Computed values

| crystal | symmetry | system | method | remark | result |
|---|---|---|---|---|---|
| anosovite-type Ta3N5 | - | Mo incorporated on the Ta sublattice (Mo_Ta), 8f (0, 0.13, 0.56) | r2SCAN with HSE06 band edges | - | ZPL (h⁺ capture at q = 0) 1.78 eV; Franck–Condon relaxation energy on hole trapping by the 0 charge state 0.46 eV; ⟨ħω⟩ (h⁺ capture, initial q = 0) 72 meV; lower bound to the Huang-Rhys S factor for hole capture at a centre in charge state 0 6.4; ΔE_b (classical, nonradiative hole capture, q = 0) 0.93 eV; PL peak position for radiative hole capture by the 0 charge state 1.31 eV |
| Ga5As3Se3 | Pmm2 | Se vacancy, site 1b at 0 0.5 0.76 | r2SCAN+rVV10 with HSE06 band edges | - | ZPL (h⁺ capture at q = -1) 1.12 eV; Franck–Condon relaxation energy on hole trapping by the -1 charge state 0.18 eV; ⟨ħω⟩ (h⁺ capture, initial q = -1) 23 meV; lower bound to the Huang-Rhys S factor for hole capture at a centre in charge state -1 7.9; ΔE_b (classical, nonradiative hole capture, q = -1) 1.19 eV; PL peak position for radiative hole capture by the -1 charge state 0.94 eV |
| C12H6Li2O4 | P21/c, #14 | H-site vacancy (V_H), 4e (0.5, 0.05, 0.17) | r2SCAN+rVV10 with HSE06 band edges | further charges may be stable | ZPL (e⁻ capture at q = +1) 2.68 eV; Franck–Condon shift for electron capture at charge +1 0.30 eV; ⟨ħω⟩ (e⁻ capture, initial q = +1) 108 meV; lower limit of the Huang-Rhys parameter for electron capture at q = +1 2.7; classical electron capture barrier for charge state +1 4.81 eV; emission maximum assuming radiative electron capture by a center of charge +1 2.38 eV |
| LaAs2 | Cc, #9 | O incorporated on the As sublattice (O_As), Wyckoff position 4a (0.2, 0.38, 0.1) | r2SCAN with HSE06 band edges | - | ZPL (e⁻ capture at q = 0) 0.68 eV; Franck–Condon shift for electron capture at charge 0 0.45 eV; ⟨ħω⟩ (e⁻ capture, initial q = 0) 13 meV; lower limit of the Huang-Rhys parameter for electron capture at q = 0 34.8; classical electron capture barrier for charge state 0 0.03 eV |